K3Na3(NO2)Br5 [P1, #1], compare: mixture by RPBE -> volume V from the Hammer–Hansen–Nørskov functional (RPBE) 30.51 Å³/atom, formation energy computed using the RPBE functional -1.398 eV/atom